First-principles data

Ba1 Cs2 S2 (space group Ibam)
functional: r2SCAN meta-GGA
ρ_calc: 3.48 g cm⁻³
formation energy with respect to competing phases: 118 meV/atom
crystal binding energy relative to isolated atoms: 3.45 eV atom⁻¹